First-principles data

At the r²SCAN level, Mg2Ni2RhZn5 in P4/mbm shows a Ni-3d N(EF) per eV per Ni atom of 0.46, a Rh-4d N(EF) per eV per Rh atom of 0.52 and a Zn-3d N(EF) per eV per Zn atom of 0.007. According to r²SCAN, Pa6C5H in C2/m has a Pa-6d N(EF) per eV per Pa atom of 0.38, a Pa-5f N(EF) per eV per Pa atom of 0.75, a C-2p N(EF) per eV per C atom of 0.070 and a H-1s N(EF) per eV per H atom of 0.004. According to r²SCAN, monoclinic Sr₃AgGa₃ in C2/m, monoclinic has a Sr-4d N(EF) per eV per Sr atom of 0.57, an Ag-4d N(EF) per eV per Ag atom of 0.068, a Ga-4s N(EF) per eV per Ga atom of 0.026 and a Ga-4p N(EF) per eV per Ga atom of 0.93. At the r²SCAN level, cubic Ba₂PdNbO₆ in Fm3̄m, cubic shows a Ba-5d N(EF) per eV per Ba atom of 0.002, a Pd-4d N(EF) per eV per Pd atom of 0.54, a Nb-4d N(EF) per eV per Nb atom of 0.059 and an O-2p N(EF) per eV per O atom of 0.094. According to r²SCAN, ScZrPd4Ga2 in P-6m2 has a Sc-3d N(EF) per eV per Sc atom of 0.79, a Zr-4d N(EF) per eV per Zr atom of 1.04, a Pd-4d N(EF) per eV per Pd atom of 0.17, a Ga-4s N(EF) per eV per Ga atom of 0.031 and a Ga-4p N(EF) per eV per Ga atom of 0.88. At the r²SCAN level, tetragonal Y₂Ru₅GeSi₂ in P4/mbm, tetragonal shows an Y-4d N(EF) per eV per Y atom of 0.24, a Ru-4d N(EF) per eV per Ru atom of 0.37, a Ge-4s N(EF) per eV per Ge atom of 0.009, a Ge-4p N(EF) per eV per Ge atom of 0.13 and a Si-3p N(EF) per eV per Si atom of 0.097. At the r²SCAN level, hexagonal SrPd₃In₃ in P6₃/m, hexagonal shows a Sr-4d N(EF) per eV per Sr atom of 0.17, a Pd-4d N(EF) per eV per Pd atom of 0.12, an In-5s N(EF) per eV per In atom of 0.052 and an In-5p N(EF) per eV per In atom of 0.31. According to r²SCAN, Pd9ZnBi2 in P4/mmm has a Pd-4d N(EF) per eV per Pd atom of 0.32, a Zn-3d N(EF) per eV per Zn atom of 0.003, a Bi-6s N(EF) per eV per Bi atom of 0.007 and a Bi-6p N(EF) per eV per Bi atom of 0.11.